an O atom in an interstitial position near the boundary between monoclinic HfO<sub>2</sub>(001) and amorphous SiO<sub>2</sub> (0.1 Å inside a-SiO<sub>2</sub> from interface 2, Si coordination number 2 (q = 0) and 2 (q = -2)) was studied in HSE06 (remark: one site in one model; includes a wider rearrangement of the stack; the defect moves or rebonds away from this site; its depth differs with its charge; this method missed its lab check), where its transition level above valence band of monoclinic HfO2 (0/-2) equals 1.23 eV, its transition level below conduction band of monoclinic HfO2 (0/-2) equals 4.45 eV, its transition level above valence band of amorphous SiO2 (0/-2) equals 1.84 eV and its transition level below conduction band of amorphous SiO2 (0/-2) equals 5.63 eV.

Within ωB97M(2) with measured sublimation enthalpies, the overall deposition reaction Ir(CH<sub>2</sub>CHCH<sub>2</sub>)(CO)<sub>3</sub>(g) + 6 H<sub>2</sub>O(g) → Ir(s) + 3 CO<sub>2</sub>(g) + 3 CO(g) + 17/2 H<sub>2</sub>(g) (remark: the same calculation in ωB97M-V missed its lab check) is found to have a reaction enthalpy at 298 K of 3.97 eV.

Within r2SCAN+rVV10, a shorted capacitor of tetragonal (P42/nmc) ZrO2 (100) between O-ended IrO2(100) electrodes (8 cation planes thick, clamped to the polar phase's lattice, pseudocubic indices, fourfold axis in the plane along the polar phase's long axis, rutile IrO2 strained to fit the film, single domain, at the wider of its two interfaces) (remark: not checked against measurements; the film reconstructed here) is found to have a distance from the film's outermost cations to the electrode's first plane of 1.67 Å, a buckling of the electrode's first plane of 0.31 Å, a Bader charge of the nearer half of the electrode of -1.28 e/nm², a mean Bader charge of the film's outermost O of -1.13 e and a greatest height of the film's O beyond its outermost cations of 1.14 Å.

Within rev-vdW-DF2, an ordered monolayer of the amine C12H27N (R-NH2 → RNH2*, R = dodecyl) on Pd(111) (clean surface) (coverage 5.09 molecules nm⁻², 1 per surface cell) (remark: this kind of calculation missed its lab check; r2SCAN+rVV10's magnetism here may be an artefact; such changes were mostly too negative) is found to have a change in work function on coating of -3.23 eV.

Zirconium diffusion via vacancies in NbB<sub>2</sub> (niobium diboride) (space group P6/mmm) (on the Nb sublattice, in a pair with one Nb vacancy) was studied in r²SCAN, where its Bader charge of Zr (at the transition state) equals 1.58 e, its magnetic moment of Zr (at the transition state) equals 0 μB, its relaxation volume (at the transition state) equals 4.3 Å³, its shortest Zr-B distance (at the transition state) equals 2.19 Å and its shortest Zr-Nb distance (at the transition state) equals 2.79 Å.

The As<sub>N</sub>–B<sub>Ga</sub> pair in GaN (gallium(III) nitride) (charge +1, spin 1/2, about Cs symmetry, nucleus: Ga with 3 N at 1.92 to 1.93 Å and 1 As at 2.31 Å, 2.31 Å from the atom with the most spin, mean of 2 alike) was studied in r2SCAN on HSE06 geometries (remark: the isotropic part lacks core polarization; in a test radical the isotropic part was over 25% off the all-electron value), where its isotropic ⁶⁹Ga hyperfine coupling a equals -36.2 MHz and its axial ⁶⁹Ga hyperfine coupling b (A∥ = a + 2b) equals 4.02 MHz.

A Zn atom (bonded to 4 O at 1.90 to 2.05 Å; 3.6 Å from the defect's centre; 1.2 Å into the amorphous HfO2 from the interface) at an O vacancy (charge 0; 2.4 Å into the amorphous InGaZnO4 from the interface) in a stack of amorphous HfO2 on amorphous InGaZnO4 was studied in HSE06 ΔSCF (remark: atoms' shifts narrowly missed their lab check; one small model of the interface; includes a wider rearrangement of the stack; atoms move off their sites), where its core-level Zn 2p binding-energy shift (relative to the same atom without the defect) equals 0.13 eV.

Within r2SCAN ΔSCF on HSE06 geometries, an O atom (bonded to 2 Si at 1.63 Å with an angle of 131°; 4.9 Å from the defect's centre; 5.5 Å into the amorphous SiO2 from the other interface) at an O vacancy (charge 0; 3.0 Å into the amorphous SiO2 from the interface) in a stack of bilayer of a-SiO<sub>2</sub> on top of a-InGaZnO<sub>4</sub> (remark: atoms' shifts narrowly missed their lab check; one small model of the interface; includes this model's interface dipole) is found to have a core-level O 1s binding-energy shift (relative to the mean line inside the amorphous InGaZnO4 without the defect) of 1.53 eV.

the bond scission of adsorbed HCOOH that gives HCOO* and H* on rhodium (100) was studied in harmonic transition-state theory on RPBE//rev-vdW-DF2, where its log10 of the forward rate constant in s⁻¹ (200 °C) equals 9.8, its log10 of the forward rate constant in s⁻¹ (300 °C) equals 10.4, its log10 of the forward rate constant in s⁻¹ (400 °C) equals 10.8, its log10 of the backward rate constant in s⁻¹ (300 °C, per site at unit coverages) equals 5.6 and its log10 of the reaction probability per collision from the gas (300 °C) equals -4.5.

The substitutional As-As pair on Si sites in NiSi (nickel monosilicide) (space group Pnma) (MnP structure, 96-atom host supercell, relaxed distance 2.80 Å, ideal site distance 2.65 Å, 2 common host neighbors) was studied in r²SCAN (remark: not checked against measurements), where its binding energy (positive if they attract) equals 0.011 eV.

The C<sub>O</sub>–Cl<sub>O</sub> pair in alpha-aluminum oxide (charge 0, spin 1/2, about C1 symmetry, nucleus: Al with 5 O at 1.86 to 2.08 Å and 1 C at 1.90 Å, 1.9 Å from the atom with the most spin) was studied in PBEsol on HSE06 geometries (remark: the isotropic part lacks core polarization), where its isotropic ²⁷Al hyperfine coupling a equals -14.0 MHz and its axial ²⁷Al hyperfine coupling b (A∥ = a + 2b) equals 3.51 MHz.

Within r2SCAN molecular dynamics, the recoil ejection of HCl from the surface of clean amorphous HfO<sub>2</sub> after addition of HCl at 10.0 nm⁻² (single trajectory, 0.4014 eV kick to the whole HCl along the outward normal, not covalently bound, Cl 1.31 Å below the topmost atom, 1.19 nm² surface cell at 0 K) (remark: may be off, as the trajectory didn't conserve energy well; a learned potential made the glass) is found to have a largest displacement in the slab (as the HCl comes clear) of 0.42 Å.

The Ge<sub>Si</sub>–N<sub>O</sub> pair in α-quartz silicon dioxide (space group P3<sub>2</sub>21) (ground-state configuration in each charge state) was studied in HSE06 (remark: the supercell may bias an open shell's anisotropy; not checked against measurements), where its lowest principal value of the elastic dipole (positive if it expands the crystal) (charge 0) equals -0.3 eV, its middle principal value of the elastic dipole (positive if it expands the crystal) (charge 0) equals 0.4 eV and its highest principal value of the elastic dipole (positive if it expands the crystal) (charge 0) equals 2.4 eV.

Within r²SCAN, near-interface N_Si in the SiO<sub>2</sub>/Si(001) system (1.5 Å deep in the Si from interface 2, site with 2 O and 2 Si bonds) (remark: one site in one model; a nearby site is lower; a lower state of another sort isn't counted; includes a wider rearrangement of the stack; its rebonding leaves an atom further out short of a bond; the same calculation in HSE06 missed its lab check) is found to have a transition level above valence band of Si (0/-1) of 0.20 eV.

single-layer NbOCl<sub>2</sub> with the NbOI<sub>2</sub>-type structure (+4% uniaxial strain, halogen-bridged axis, chain axis fixed, relaxed from polar start) was studied in LDA (remark: not checked against measurements), where its calculated band gap equals 0.54 eV.

Within PBEsol on r2SCAN geometries, Sb<sub>i</sub> in Ti<sub>2</sub>AlN (space group P6<sub>3</sub>/mmc) (remark: not checked against measurements; it pushes an atom of Al off its site) is found to have a solution energy (against bulk Sb) of 2.14 eV.